Computed values

At the TM level, cubic Al₁₂W (space group #204) shows a volume of 16.2 Å³ per atom. At the r²SCAN+rVV10+SOC level, trigonal Ni₂Au₇ (space group #162) (ε = -1.5% along [11̄00], all other strain components zero) shows a density of states within about 0.2 eV of the Fermi level of 0.589 states/eV per atom. At the hybrid DFT (HSE06) level, orthorhombic VBa₂O₃H (space group #71) shows a largest spin moment on one atom of 1.548 μB. At the PET-OMat-S (machine-learned potential) level, ZrNi2Ge3 (space group I4/mmm) shows a shear modulus (Hill average) of 60.13 GPa, a Young's modulus (Hill average) of 156.2 GPa, an elastic constant C11 of 204.4 GPa, an elastic constant C12 of 67.93 GPa, an elastic constant C13 of 99.42 GPa and an elastic constant C33 of 235.0 GPa. According to DFT (r2SCAN), cubic Mn₂La (space group #227) (remark: not the ground state) has a bulk modulus of 40 GPa. According to DFT-PBEsol, trigonal TiZrHfO₆ (space group #156) has a hole mass (harmonic mean over directions) of 0.704 m_e. According to DFT-PBEsol, tetragonal VHfSb (space group #139) (biaxial ε∥ = -0.5%, (110) plane) has a density of states within about 0.2 eV of the Fermi level of 0.550 states/eV per atom, an energy relative to the unstrained cell of 1.028 meV/atom and a mean in-plane stress, positive in tension of -1.819 GPa. According to DFT (r2SCAN), ScAgZn4 (space group P63mc) has a volume of 15.8 Å³ per atom.